Computed values

Calculations on a ZrSeS/MoSe2 van der Waals heterostructure with r2SCAN+rVV10 with HSE06 band edges (remark: this method failed a lab check: barrier for holes) yield a valence band offset of MoSe2 with respect to ZrSeS of 0.597 eV. Calculations on WTeS on PtTe2 with r2SCAN+rVV10 with HSE06 band edges (remark: this method failed a lab check: barrier for holes) yield a valence band offset of PtTe2 with respect to WTeS of 1.35 eV. Calculations on a HfSe2/Mo0.25W0.75Te2 van der Waals heterostructure with r2SCAN+rVV10 with HSE06 band edges (remark: unreliable, as it has next to no gap; this method failed a lab check: barrier for holes) yield a valence band offset of Mo0.25W0.75Te2 with respect to HfSe2 of 0.962 eV. With r2SCAN+rVV10 with HSE06 band edges, we obtain for a SiH/PtO2 van der Waals heterostructure (remark: unreliable, as it has next to no gap; this method failed a lab check: barrier for holes) a valence band offset of PtO2 with respect to SiH of -2.42 eV. Calculations on Sb2Te2Se on antimonene with r2SCAN+rVV10 with HSE06 band edges (remark: this method failed a lab check: barrier for holes) yield a valence band offset of antimonene with respect to Sb2Te2Se of 0.306 eV. With r2SCAN+rVV10 with HSE06 band edges, we obtain for a MoSe2/MoTe2 van der Waals heterostructure (remark: this method failed a lab check: barrier for holes) a valence band offset of MoTe2 with respect to MoSe2 of 0.472 eV. Calculations on a MoTeS/PtTe2 van der Waals heterostructure with r2SCAN+rVV10 with HSE06 band edges (remark: unreliable, as it has next to no gap; this method failed a lab check: barrier for holes) yield a valence band offset of PtTe2 with respect to MoTeS of 1.41 eV. Calculations on PtTeSe on WSi2N4 with r2SCAN+rVV10 with HSE06 band edges (remark: this method failed a lab check: barrier for holes) yield a valence band offset of WSi2N4 with respect to PtTeSe of -0.0889 eV.